{"formula": "InGaZnO4 in a low-density amorphous state at 5.53 g/cm³", "case": "H atom (neighbours In at 1.81 Å (which has 4 O), Zn at 1.88 Å (3 O); nearest O at 2.62 and 2.70 Å) at an O vacancy holding two H (charge 0; as two H on metals; the missing O was bonded to 2 In and 2 Zn; nearest metals In at 2.0 Å, Zn at 2.2 Å, In at 2.3 Å, Zn at 2.5 Å and Zn at 3.5 Å)", "xc": "LAK on r2SCAN geometries", "remark": "such values missed their lab check, which had only other elements; a learned potential made the glass", "²H C_Q [MHz]": 0.054, "EFG tensor asymmetry": 0.18}